Simulation summary

| compound | space group | system | experimental value | theory | remark | result |
|---|---|---|---|---|---|---|
| monoclinic In3Al2NP4 | Cm, No. 8 | neutral Al self-interstitial (Al_i), 30-atom cell | - | DFT-LDA | - | calculated maximum bandgap in the neighbourhood of the Fermi energy 0.327 eV; calculated occupied-unoccupied gap 0.000 eV |
| InAlCl6 | - | Se substituting for Cl (SeCl) in a sheet, 1 in 24 | - | r2SCAN+D3(BJ)-ATM | doubtful | calculated maximum bandgap in the neighbourhood of the Fermi energy 2.344 eV |
| alpha-gallium oxide | R-3c, No. 167 | Hf substituting for Ga (HfGa), 25% Hf | undoped Ga2O3 (α, corundum, R-3c): band gap = 5.1 eV | GGA-PBEsol | - | calculated maximum bandgap in the neighbourhood of the Fermi energy 2.227 eV; calculated occupied-unoccupied gap 0.000 eV |
| monoclinic CsGaSe2 | C2, No. 5 | I substituting for Se (ISe) (6-fold site), 1 in 16 | - | GGA-PBEsol | - | calculated maximum bandgap in the neighbourhood of the Fermi energy 1.377 eV; calculated occupied-unoccupied gap 0.306 eV |